dried amorphous SiO2, with strained, exposed Si and 1.4 free OH per nm², reaction O-H* + Si2Cl6 → O-Si(SiCl3)Cl2* + HCl (first ligand exchange; SiCl3 = trichlorosilyl), 1.45 nm² cell by HSE06-D3(BJ)//r2SCAN+rVV10 (remark: not checked against measurements; one patch of a glass that a learned potential made) => reaction energy after byproduct desorption, relative to the separated reactants -0.92 eV, relative energy of the adsorbed product state before desorption (separated reactants = 0) -0.64 eV
HCHO* dissociation to HCO* + H* on PF3/Ru(0001) with 2.9 PF3 species/nm², 1.02 nm² of surface per periodic cell by optB88-vdW//rev-vdW-DF2 (remark: not checked against measurements) => reaction energy for separately adsorbed reactants and products -0.26 eV
reaction Al(CH3CH(CH2)CH3)(dmap)* → Al(CH3CH(CH2)CH3)* + dmap* on Al-terminated Ni2Al3(10-11), dmap: 1-dimethylamino-2-propoxide by rev-vdW-DF2 (remark: this method puts whole depositions too far uphill) => reaction energy for separately adsorbed reactants and products -0.17 eV
amorphous Si36O75H6 cell representing SiO2 with one OH per six silicon atoms, reaction Si-O + HBr → Si-Br + H-O of one molecule with one Si-O bond, breaking one 1.63 Å bond, chosen for its low saddle-point energy, between an attacked Si with 4 O ligands and a leaving O linking 2 Si at an angle of 136° by rev-vdW-DF2 on r2SCAN+rVV10 geometries (remark: the same calculation in r2SCAN+rVV10 missed its lab check on reaction energies; the glass is a bond-switching model) => E(product) − E(empty glass) − E(free molecule) 0.21 eV
OH* → H* + O* on Al-terminated NiAl(100) by RPBE//rev-vdW-DF2 (remark: not checked against measurements) => reaction energy for separately adsorbed reactants and products -0.39 eV
breakdown of CHCCH already adsorbed on iridium (100) into CHC* and CH* by RPBE//rev-vdW-DF2 (remark: not checked against measurements) => reaction energy for separately adsorbed reactants and products -0.77 eV
reaction SiCl* + H* → HCl* + Si* on Ni-terminated δ-Ni2Si(100) (axes b < a < c) precovered with 15.3 Si per nm², 1.05 nm² of surface per periodic cell by RPBE//rev-vdW-DF2 (remark: not checked against measurements; the surface itself rearranges) => reaction energy for separately adsorbed reactants and products 1.17 eV
reaction Al(CH3CH(CH2)CH3)I* → AlI* + CH3CH(CH2)CH3* on Al/Cu-terminated θ-CuAl2(101) by optB88-vdW//rev-vdW-DF2 (remark: this method puts whole depositions too far uphill) => reaction energy for separately adsorbed reactants and products 0.23 eV
(110)-oriented silicon in which every top surface atom carries one H atom, etch step (*Si)(*SiH)SiI2 → the surface without it + SiI2(g) (SiI2 leaving; once the site has reacted with 1 HI), computational cell spanning 1.25 nm² in the surface plane by rev-vdW-DF2//r2SCAN+rVV10 (remark: r2SCAN+rVV10 missed its lab check on desorption) => reaction energy E_rxn with the separated products as the final state 0.81 eV, desorption energy of the gas-phase product 0.62 eV
the reaction Si3H8* → SiH3SiH2* + SiH3* on Ru/Si-terminated CsCl-type RuSi(110) precovered with 7.2 Cl per nm², 0.97 nm² cell by r2SCAN+rVV10//rev-vdW-DF2 (remark: not checked against measurements; the surface itself rearranges; the layer rearranges into a higher form than its reference, and a lower one may exist; it may split as it lands; an adsorbate has partly split) => reaction energy for separately adsorbed reactants and products -0.06 eV
surface reaction MoF5* + SiI3* → MoF4* + SiFI3* on the mixed Mo/Si-terminated (110) surface of tetragonal MoSi2 by RPBE//rev-vdW-DF2 (remark: this method puts whole depositions too far uphill) => reaction energy for separately adsorbed reactants and products -0.75 eV
amorphous Si2N2O with 1.7 NH2, 3.4 OH and 3.4 NH per nm², etch step (*NH)2(*O)Si(OH) + HF(g) + H2O(g) → (*NH)2(*O)SiF + H2O(g) + H2O(g) (HF replacing OH, with H2O as the proton's relay), at the Si that starts bonded to O at 1.62, O at 1.66, N at 1.70 and N at 1.73 Å, whose 1.62 Å bond breaks, 1.18 nm² cell by r2SCAN+rVV10 (remark: not checked against measurements; its edge-sharing tetrahedra may be unusually reactive; one patch of a glass that a learned potential made; one site of one small amorphous model; the surface is metastable, as it has a lower form) => reaction energy ΔEr (free reactants → free products) -0.28 eV, relative energy of the adsorbed product state (separated reactants = 0) -1.15 eV, ΔE_des for removal of both gas-phase products 0.87 eV
the reaction Ni(dmap)2* → Ni(CH3N(CH3)CH2C(CH3)O)(dmap)* + H* on Ni/Si-terminated NiSi(111), dmap: 1-dimethylamino-2-propoxide by RPBE//rev-vdW-DF2 (remark: this method puts whole depositions too far uphill) => reaction energy for separately adsorbed reactants and products 1.00 eV
dissociation of adsorbed SiFI into SiF* and I* on Si-terminated Mo5Si3(110) by optB88-vdW//rev-vdW-DF2 (remark: not checked against measurements) => reaction energy for separately adsorbed reactants and products -0.53 eV
unpassivated β-Ga2O3 (010) surface, etch step *OH + *OH → *O + H2O(g) (H2O forming from OH and a neighbouring OH; once the site has reacted with 2 HCl), computational cell spanning 1.37 nm² in the surface plane by RPBE//r2SCAN+rVV10 (remark: not checked against measurements; the initial surface may have a lower form; the surface is metastable, as it has a lower form) => reaction energy E_rxn with the separated products as the final state 2.00 eV, reaction energy with the products still on the surface, before desorption 1.03 eV
reaction TaCpN* → Ta(Cp)* + N* on N-terminated ε-TaN(10-11) by r2SCAN+rVV10//rev-vdW-DF2 (remark: this method puts whole depositions too far uphill) => reaction energy for separately adsorbed reactants and products 0.70 eV
SiBr3N(CH3)2* → N(CH3)2* + SiBr3* step on the Si-terminated ZrSi2(021) slab (bulk axes ordered c < a < b) by optB88-vdW//rev-vdW-DF2 (remark: not checked against measurements) => reaction energy for separately adsorbed reactants and products -1.28 eV
hydrogenated amorphous SiC with 42 atomic percent hydrogen (simulated as Si40C44H60), reaction Si-H + CH3OH → Si-OCH3 + H2 of one molecule with one Si-H bond, representative 1.48 Å bond, attacked Si with 1 H, 1 C and 2 Si neighbours, leaving H with 1 Si neighbours by rev-vdW-DF2 on r2SCAN+rVV10 geometries (remark: the same calculation in r2SCAN+rVV10 missed its lab check on reaction energies; the glass is a bond-switching model) => E_products − E_reactants (free molecule and empty glass as reactants, byproduct removed to the gas phase) 0.32 eV
the reaction Rh(CH2CHCH)* → Rh* + CH2CHCH* on Rh(100) by r2SCAN+rVV10//rev-vdW-DF2 (remark: this method puts whole depositions too far uphill) => reaction energy for separately adsorbed reactants and products -0.15 eV
amorphous phase of Al3O3N, reaction Al-O + H2 → Al-H + H-O of one molecule with one Al-O bond, one 1.74 Å Al-O bond singled out for a low TS, attacked Al center bearing 3 O and 1 N, outgoing O attached to 3 Al with its other bonds 117° and 126° from the one that breaks by r2SCAN+rVV10 (remark: this method missed its lab check on reaction energies; a learned potential made the glass; other bonds change too; the search is unsure in glasses with a metal; the attacked bond doesn't fully break) => E(product) − E(empty glass) − E(free molecule) 1.04 eV
dissociation of adsorbed SiHCl3 into adsorbed SiHCl2 and Cl on the Si/Ti-terminated Ti5Si3(0001) surface by rev-vdW-DF2 (remark: not checked against measurements; the program warned about an electronic state) => reaction energy for separately adsorbed reactants and products -1.95 eV
otherwise bare Si(001) 2×1 surface whose outermost layer is Ge, reaction AsH* → As* + H* (decomposition of an adsorbed fragment; the group's H moves to a surface Ge atom that is two bonds from its site) bridging the two atoms of one dimer (Ge and Ge), calculated in a cell of 2.36 square nanometers by HSE06-D3(BJ)//r2SCAN+rVV10 (remark: not checked against measurements; the path was followed in a higher electronic state) => reaction energy 0.36 eV
dissociation of adsorbed SiF3I into adsorbed SiF3 and I on the Co/Si-terminated CoSi2(110) surface by rev-vdW-DF2 (remark: not checked against measurements) => reaction energy for separately adsorbed reactants and products -1.19 eV
the reaction Ru(acac)2(CO)2* → Ru(acac)(CO)2* + acac* on Al-terminated RuAl(100), acac: acetylacetonate by rev-vdW-DF2 (remark: this method puts whole depositions too far uphill) => reaction energy for separately adsorbed reactants and products -1.61 eV
hydroxylated m-ZrO2(-111) with 4.5 bridging OH groups per nm², reaction (O)2Zr(NEtMe)2* + H2O → (O)2Zr(NEtMe)(OH)* + HNEtMe (co-reactant's ligand exchange; following O-H* + Zr(NEtMe)4 → O-Zr(NEtMe)3* + HNEtMe and then O-H* + O-Zr(NEtMe)3* → (O)2Zr(NEtMe)2* + HNEtMe; the grafted Zr is bonded to four O of the surface), cell cross-section 1.33 nm² parallel to the surface by HSE06-D3(BJ)//r2SCAN+rVV10 (remark: not checked against measurements; the reference surface relaxed to a lower form) => reaction energy from separated reactants to separated products, best site found -0.39 eV
(110)-oriented germanium in which every top surface atom carries one H atom, etch step (*Ge)(*GeH)2Ge• + SF4(g) → (*Ge)(*GeH)2GeF + SF3(g) (the dangling bond taking F from SF4), computational cell spanning 1.36 nm² in the surface plane by HSE06-D3(BJ)//r2SCAN+rVV10 (remark: not checked against measurements; a structure isn't fully relaxed) => reaction energy ΔEr (free reactants → free products) -0.75 eV
AlN(10-10) surface, no adsorbates or surface termination groups, reaction ZnEt2 → ZnEt* + Et* (dissociative adsorption), cell cross-section 0.93 nm² parallel to the surface by HSE06-D3(BJ)//r2SCAN+rVV10 (remark: not checked against measurements) => reaction energy from separated reactants to product -3.05 eV
reaction HfCp2Cl* → HfCp2* + Cl* on Si-terminated HfSi(210) (axes b < c < a) by optB88-vdW//rev-vdW-DF2 (remark: this method puts whole depositions too far uphill) => reaction energy for separately adsorbed reactants and products 0.74 eV
Langmuir–Hinshelwood step cyclo[CH(O)CH2CH2CHCHCH2CH2CH](a) + O(a) → cyclo[C(O)CH2CH2CHCHCH2CH2CH](a) + OH(a) over Pt(111) by optB88-vdW//rev-vdW-DF2 (remark: not checked against measurements) => reaction energy for separately adsorbed reactants and products -0.87 eV
dissociation of adsorbed SiHCl3 into adsorbed SiHCl2 and Cl on the Si-terminated (111) surface of C54-phase TiSi2 with 8.8 preadsorbed Si atoms per nm², 1.36 nm² of surface per periodic cell by RPBE//rev-vdW-DF2 (remark: not checked against measurements) => reaction energy for separately adsorbed reactants and products -0.38 eV
bare Ta(110), reaction Ti(NMe2)3* → Ti(NMe2)2* + NMe2* (further dissociation; following Ti(NMe2)4 → Ti(NMe2)3* + NMe2*; the grafted Ti is bonded to three Ta of the surface), 1.23 nm² cell by RPBE//r2SCAN+rVV10 (remark: not checked against measurements; a structure isn't fully relaxed; the starting surface has a lower form) => reaction energy 0.67 eV
bond-breaking step HCOOH* → HCO* + OH* on Mo(110) with a pre-adsorbed (Cp) layer of 2.3 nm⁻², 1.75 nm² of surface per periodic cell by optB88-vdW//rev-vdW-DF2 (remark: not checked against measurements) => reaction energy for separately adsorbed reactants and products -1.29 eV